Crystal  Space group  Case  Theory  Proportion of lattice thermal conductivity due to interband phonon tunnelling at 300 K (Boltzmann transport, machine-learned interatomic potential) [%]  Fractional four-phonon scattering rate Γ4/Γ_tot of heat-carrying phonons at 300 K from the Boltzmann transport equation (BTE) using an ML interatomic potential [%]  Phonon mean free path at which the normalized cumulative κL reaches 0.5 (BTE with an MLFF, T = 300 K) [nm]
O2-type LiCoO₂  -  temperature: 300  Boltzmann equation in PET-MAD, on a structure that the potential relaxed and DFT didn't  1  14  16.5
LiPbGaF6  P-31c  temperature: 300  Boltzmann equation in PET-MAD, on a structure that the potential relaxed and DFT didn't  29  11  7.3